Crystal; Symmetry; Case; Method; Remark; Result
Mo((CH3)3CN)(N(CH3)2) adsorbed on Mo/Si-terminated tetragonal MoSi2(110); -; -; optB88-vdW//rev-vdW-DF2; the same calculation in rev-vdW-DF2 missed its lab check; formation energy (against Mo(s), CH4(g), NH3(g) and H2(g)) 2.95 eV
amorphous ternary oxide containing indium and gallium in a mole ratio of 1 to 5; -; "O atom (bonded to 2 In and 1 Ga; 3.99 Å from the defect) at interstitial H (charge -1; as H on metal; nearest metals Ga at 1.5 Å, In at 2.3 Å, Ga at 2.3 Å, Ga at 3.5 Å and Ga at 3.5 Å)"; DFT-r2SCAN; "such values missed their lab check; a learned potential made the glass; usually not the lowest form at this charge; includes a lasting rearrangement of the glass"; "quadrupole coupling C_Q of ¹⁷O 3.95 MHz; field-gradient asymmetry η 0.56"
β-gallium oxide; No. 12; substitutional Ca impurity at the Ga site paired with a substitutional F impurity at the O site, ground-state structure at each charge state q; DFT-HSE06; not checked against measurements; "change in formation energy at a hydrostatic volume change of -1.5% (charge 0) 220 meV; change in formation energy at a hydrostatic volume change of +1.5% (charge 0) -220 meV; change in formation energy at -2% biaxial strain in the (001) plane (charge 0) 448 meV; change in formation energy at +2% biaxial strain in the (001) plane (charge 0) -466 meV; change in formation energy at -1% strain under uniaxial stress along [100] (charge 0) 52 meV; change in formation energy at +1% strain under uniaxial stress along [100] (charge 0) -52 meV"
unsupported 6-cation-layer (001) slab cleaved from ferroelectric o-ZrO2 (Pca21); -; polar axis c, with 1 × (O²⁻ added on the positive face and O²⁻ taken off on the negative face) per 27 Å² cell, faces named by its polarization as cut; one-shot HSE06 on r2SCAN+rVV10 orbitals and geometries; "not checked against measurements; the film left that phase as it relaxed, and what it became depends on the search; the k-mesh can miss a band edge"; electron affinity (polarization's positive face) 2.92 eV
C; Fd-3m; Ba on C's site, charge -2, no free-carrier scattering, 1e20 defects/cm³; PBEsol (partly with r2SCAN force constants) + T-matrix and Boltzmann transport; "the same calculation in r2SCAN missed its lab check on dopants that give free carriers; from a small supercell, whose images affect the defect strongly"; "mean phonon-defect scattering rate from the force-constant change alone (4 THz) 1.6 ns⁻¹; mean phonon-defect scattering rate from the force-constant change alone (6 THz) 11 ns⁻¹; mean phonon-defect scattering rate from the force-constant change alone (8 THz) 55 ns⁻¹; mean phonon-defect scattering rate from the force-constant change alone (12 THz) 370 ns⁻¹; mean phonon-defect scattering rate from the force-constant change alone (16 THz) 180 ns⁻¹; mean phonon-defect scattering rate from the force-constant change alone (24 THz) 160 ns⁻¹"
Zr diffusion within the Σ5 symmetric tilt grain boundary with (310) boundary plane and [001] tilt axis in fcc Cu; -; -; DFT-PBEsol; the same calculation in r2SCAN missed its lab check; segregation energy from its most stable site in bulk Cu (negative if bound) -1.69 eV
beta-Si3N4; P63/m; As on Si's site, charge -3, As relaxed off the site, like an interstitial beside a vacancy, no free-carrier scattering, 1e20 defects/cm³; PBEsol (partly with r2SCAN force constants) + T-matrix and Boltzmann transport; "the same calculation in r2SCAN missed its lab check on dopants that give free carriers; this method makes the pure crystal's conductivity far too high"; "mean phonon-defect scattering rate from the mass change alone (2 THz) 0.51 ns⁻¹; mean phonon-defect scattering rate from the mass change alone (3 THz) 3.8 ns⁻¹; mean phonon-defect scattering rate from the mass change alone (4 THz) 12 ns⁻¹; mean phonon-defect scattering rate from the mass change alone (6 THz) 95 ns⁻¹; mean phonon-defect scattering rate from the mass change alone (8 THz) 65 ns⁻¹; mean phonon-defect scattering rate from the mass change alone (12 THz) 49 ns⁻¹"
HZO (HfZrO4); No. 7; substitutional Al impurity at the Hf site paired with a substitutional Ta impurity at the Hf site, polar orthorhombic phase, Hf and Zr in alternate (001) planes, charge +1, spin 1/2, about C1 symmetry, nucleus: O with 2 Hf at 2.02 to 2.22 Å and 1 Zr at 2.15 Å, 2.68 Å from the atom with the most spin; DD-PBE0 on HSE06 geometries; -; "isotropic ¹⁷O hyperfine coupling a -10.7 MHz; axial ¹⁷O hyperfine coupling b (A∥ = a + 2b) -10.0 MHz; quadrupole coupling eQVzz/h of ¹⁷O 1.74 MHz; net spin on the atom (in its Voronoi cell) 0.057 electrons"
hydroxylated hexagonal La2O3(0001), with 10.0 OH per nm²; -; "band of the bend of OH bonded to two La (mixed with the bend of OH bonded to three La; one mode per cell) at the reacting site after the step O-H* + HfCl4 → O-HfCl3* + HCl, 1.2 nm² cell"; r2SCAN+rVV10; "such values missed their lab check in r2SCAN+rVV10; one of several forms of this termination; the product may have lower forms; less sure, as it couples to atoms that were held"; "harmonic wavenumber 477 cm-1; harmonic wavenumber with D in place of H 346 cm-1"
reaction Al(CH3CH(CH2)CH3)3* → Al(CH3CH(CH2)CH3)2* + CH3CH(CH2)CH3* on Al/Sc-terminated Al3Sc(111) precovered with 15.3 Al per nm²; -; 2.03 nm² of surface per periodic cell; harmonic transition-state theory on RPBE//rev-vdW-DF2; "the surface itself rearranges; the layer rearranges into a higher form than its reference, and a lower one may exist; no saddle, as the path falls straight to the products; may be too fast, as any rise to the separated fragments isn't counted"; log10 of the reaction probability per collision from the gas (300 °C) -9.6
4H-silicon carbide; -; substitutional Ca impurity at the Si site, 4H polytype, charge -1, spin 1/2, on the quasi-cubic site of Si, about Cs symmetry, nucleus: Si with 4 C at 1.87 to 1.89 Å, 3.21 Å from the atom with the most spin; DD-PBE0 on HSE06 geometries; -; net spin on the atom (in its Voronoi cell) 0.001 electrons
single Ag adatom at a type-A step edge (square microfacet) of Ir(111); -; -; DFT-PBEsol; -; energy at the step's foot relative to the terrace -0.782 eV